Calculated properties

amorphous In-Ga-Zn oxide (In:Ga:Zn = 3:2:1), O atom (bonded to 1 In and 3 Ga; 2.81 Å from the defect) at an O vacancy holding one H (charge -1; as H on metal; the missing O was bonded to 2 In and 2 Ga; nearest metals Ga at 1.6 Å, Ga at 1.7 Å, In at 2.5 Å, In at 2.9 Å and In at 3.5 Å) by DFT-r2SCAN (remark: such values missed their lab check; a learned potential made the glass; metals trap two of the electrons, and in HSE06 such forms are almost never as stable as charge +1; includes a lasting rearrangement of the glass) → oxygen-17 quadrupolar coupling C_Q 2.35 MHz, EFG asymmetry parameter η 0.65
amorphous Ga-Zn oxide (Ga:Zn = 1:1), O atom (bonded to 1 Ga and 2 Zn; 3.24 Å from the defect) at an O vacancy holding two H (charge +2; as one H on metal and a hydroxyl; the missing O was bonded to 2 Ga and 1 Zn; nearest metals Zn at 1.7 Å, Ga at 1.8 Å, Ga at 3.0 Å, Ga at 3.1 Å and Ga at 3.6 Å) by LAK on r2SCAN geometries (remark: such values missed their lab check; a learned potential made the glass; includes a lasting rearrangement of the glass) → oxygen-17 quadrupolar coupling C_Q -3.47 MHz
a-InZnO (In:Zn = 2:1), O atom (bonded to 3 In; to 3 In and 1 Zn without the defect; 3.60 Å from the defect) at two interstitial H from a split H2 (charge 0; as one H on metal and a hydroxyl; the metals nearest to either H are Zn at 1.6 Å, Zn at 1.7 Å, In at 2.6 Å, Zn at 2.6 Å and In at 2.6 Å) by DFT-r2SCAN (remark: such values missed their lab check; a learned potential made the glass) → oxygen-17 quadrupolar coupling C_Q 4.25 MHz, EFG asymmetry parameter η 0.65
a-InGaO (In:Ga = 1:2), O atom (bonded to 1 In and 2 Ga; 2.50 Å from the defect) at interstitial H (charge -1; as H on metal; nearest metals In at 1.8 Å, Ga at 2.3 Å, Ga at 2.5 Å, In at 3.0 Å and In at 3.1 Å) by HSE06 on r2SCAN geometries (remark: such values missed their lab check; a learned potential made the glass; usually not the lowest form at this charge) → oxygen-17 quadrupolar coupling C_Q 7.14 MHz
a-GaZnO (Ga:Zn = 1:2), O atom (bonded to 2 Ga and 1 Zn; 2.78 Å from the defect) at an O vacancy holding two H (charge 0; as two H on metals; the missing O was bonded to 2 Ga and 1 Zn; nearest metals Zn at 1.7 Å, Ga at 2.3 Å, Ga at 2.3 Å, Zn at 3.4 Å and Ga at 3.4 Å) by DFT-r2SCAN (remark: such values missed their lab check; a learned potential made the glass) → oxygen-17 quadrupolar coupling C_Q 4.94 MHz, EFG asymmetry parameter η 0.63
a-GaZnO (Ga:Zn = 1:5), O atom (bonded to 3 Zn; 3.47 Å from the defect) at interstitial H (charge +1; as a hydroxyl; nearest metals Zn at 2.4 Å, Zn at 2.5 Å, Zn at 2.6 Å, Zn at 2.8 Å and Zn at 2.8 Å) by LAK on r2SCAN geometries (remark: such values missed their lab check; a learned potential made the glass) → oxygen-17 quadrupolar coupling C_Q 4.79 MHz
low-density a-InGaZnO4 model with ρ = 5.24 g·cm⁻³, O atom (bonded to 2 In and 1 Ga; 3.58 Å from the defect) at interstitial H (charge +1; as a hydroxyl; nearest metals Ga at 2.4 Å, In at 2.6 Å, Zn at 2.7 Å, Ga at 2.9 Å and Zn at 3.4 Å) by HSE06 on r2SCAN geometries (remark: such values missed their lab check; a learned potential made the glass) → oxygen-17 quadrupolar coupling C_Q 5.78 MHz
amorphous In2O3, O atom (bonded to 4 In; 3.11 Å from the defect) at an O vacancy (charge +2; the missing O was bonded to 3 In; nearest metals In at 2.1 Å, In at 2.2 Å, In at 2.5 Å, In at 3.4 Å and In at 3.8 Å) by HSE06 on r2SCAN geometries (remark: such values missed their lab check; a learned potential made the glass) → oxygen-17 quadrupolar coupling C_Q 1.61 MHz